Computed values

Calculations on LiCu2Ge (Fm-3m) with r2SCAN meta-GGA (remark: not checked against measurements) yield a fraction of the Fermi surface area on open sheets of 91 % and a closed hole pocket share of the Fermi surface area of 8 %.
Calculations on β-lithium aluminide (No. 227) with r2SCAN meta-GGA (remark: not checked against measurements) yield a closed hole pocket share of the Fermi surface area of 46 % and a closed electron pocket share of the Fermi surface area of 54 %.
With r2SCAN meta-GGA, we obtain for CaZn2Al2 (I4/mmm) (remark: not checked against measurements) a fraction of the Fermi surface area on open sheets of 82 % and a closed hole pocket share of the Fermi surface area of 17 %.
With r2SCAN meta-GGA, we obtain for dinickel boride (No. 140) (remark: not checked against measurements) a fraction of the Fermi surface area on open sheets of 87 %, a closed hole pocket share of the Fermi surface area of 10 % and a closed electron pocket share of the Fermi surface area of 4 %.
With r2SCAN meta-GGA, we obtain for B2 ruthenium aluminide (remark: not checked against measurements) a closed hole pocket share of the Fermi surface area of 68 % and a fraction of the Fermi surface area on open sheets of 32 %.
Calculations on YRh2Si2 (No. 139) with r2SCAN meta-GGA (remark: not checked against measurements) yield a fraction of the Fermi surface area on open sheets of 66 % and a closed hole pocket share of the Fermi surface area of 34 %.
Calculations on CaNi2Si2 (No. 139) with r2SCAN meta-GGA (remark: not checked against measurements) yield a fraction of the Fermi surface area on open sheets of 93 % and a closed hole pocket share of the Fermi surface area of 7 %.
Calculations on Au3Cd (No. 221) with r2SCAN meta-GGA (remark: not checked against measurements) yield a fraction of the Fermi surface area on open sheets of 94 % and a closed hole pocket share of the Fermi surface area of 6 %.
Calculations on V2GaC (P63/mmc) with r2SCAN meta-GGA (remark: not checked against measurements) yield a fraction of the Fermi surface area on open sheets of 96 % and a closed electron pocket share of the Fermi surface area of 4 %.
Calculations on SrAg2Si2 (No. 139) with r2SCAN meta-GGA (remark: not checked against measurements) yield a fraction of the Fermi surface area on open sheets of 100 %.
Calculations on Ca2MgPt2 (No. 71) with r2SCAN meta-GGA (remark: not checked against measurements) yield a fraction of the Fermi surface area on open sheets of 99 % and a closed hole pocket share of the Fermi surface area of 1 %.
Calculations on CaCu4In (No. 216) with r2SCAN meta-GGA (remark: not checked against measurements) yield a fraction of the Fermi surface area on open sheets of 100 %.
Calculations on Cu3Au-type HfRh3 with r2SCAN meta-GGA (remark: not checked against measurements) yield a closed hole pocket share of the Fermi surface area of 80 % and a closed electron pocket share of the Fermi surface area of 20 %.
Calculations on theta-tantalum nitride (No. 187) with r2SCAN meta-GGA (remark: not checked against measurements) yield a closed electron pocket share of the Fermi surface area of 43 % and a closed hole pocket share of the Fermi surface area of 58 %.
Calculations on L10 PdCd with r2SCAN meta-GGA (remark: not checked against measurements) yield a fraction of the Fermi surface area on open sheets of 100 %.
With r2SCAN meta-GGA, we obtain for YRh5 (No. 191) (remark: not checked against measurements; the lattice has imaginary phonons at 295 K in one or more functionals) a fraction of the Fermi surface area on open sheets of 83 %, a closed hole pocket share of the Fermi surface area of 13 % and a closed electron pocket share of the Fermi surface area of 4 %.